At the r2SCAN on r2SCAN+rVV10 geometries level, Si dopant on the Hf site at the 180° (100) domain wall in orthorhombic Pca2_1 Hf₀.₅Zr₀.₅O₂ (tetragonal pattern preserved, polar layers aligned, layered cation ordering alternating along c, charge state 0, defect at (0, 0, 0) in the nonpolar parent cell, one defect per 51 Å² of wall area, wall motion with O remaining inside its cation tetrahedron) (remark: not checked against measurements; the defect partly reverses its neighbours; the wall slides freely from some places; the fixed cell favours places midway through a step; depends on the cell's width) shows an overall energy barrier for the domain wall to pass the defect, easier direction of 0.581 eV and an overall energy barrier for the domain wall to pass the defect, harder direction of 0.594 eV. According to r2SCAN on r2SCAN+rVV10 geometries, polar orthorhombic Pca2₁ HfO₂ with an O vacancy at the 180° domain wall on (100) (with the tetragonal pattern reversed and the polar layers in register, charge 0, defect at (0.25, 0.75, 0.25) of the non-polar parent's cell, 3-fold O site, one defect per 51 Å² of wall, wall moving with oxygen crossing the cation plane) (remark: not checked against measurements; the wall slides freely from some places) has an overall energy barrier for the domain wall to pass the defect, easier direction of 0.428 eV and an overall energy barrier for the domain wall to pass the defect, harder direction of 0.453 eV. At the PBEsol on r2SCAN+rVV10 geometries level, Sc in place of Al paired with Sc in place of Al at the 180° domain wall on (21-30) in wurtzite AlN (an IDB* with a kink every 2½ cells, whose step moves those kinks, charge 0, defect at (0.333, 0.667, 0) and (-0.333, 0.333, -0.5) of the non-polar parent's cell, one defect per 82 Å² of wall) (remark: not checked against measurements) shows an overall energy barrier for the domain wall to pass the defect, easier direction of 1.139 eV, an overall energy barrier for the domain wall to pass the defect, harder direction of 1.139 eV and a domain-wall motion barrier without the defect, for the same wall area of 0.940 eV.